1. CuO (copper(II) oxide) (Pbcm, orthorhombic): r2SCAN+U+rVV10 density 6.66 g/cm³, energy above competing phases 24 meV/atom [lab value: CuO (C2/c): density 6.45 g/cm³ (298 K)]
2. LiMnO2 (I41/a): r2SCANh theoretical least direct gap 2.43 eV, density 4.31 g/cm³ [lab value: LiMnO2 (orthorhombic, Pmmn): density 4.2 g/cm³]
3. La$_{4}$NiSb$_{5}$ (P1, triclinic): r2SCAN+rVV10 net magnetic moment 0.00 μB per atom
4. TiCrB4 (P6/mmm): r2SCAN formation energy -0.72 eV per atom
5. Pd$_{5}$Te$_{4}$ (P3, trigonal): r2SCAN+rVV10 density 8.50 g/cm³, energy above competing phases 45 meV/atom, cohesive energy 3.92 eV/atom, states at Fermi level 0.38 per eV per atom
6. SrGa2O3S (R-3): r2SCANh volume 16.2 Å³ per atom
7. ordered La$_{2}$W$_{1.5}$Mo$_{0.5}$O$_{7}$ (C2/m, monoclinic): r2SCAN+U bulk modulus 184 GPa
8. YIn2N3 (Pnma): r2SCAN net magnetic moment 0.00 μB per atom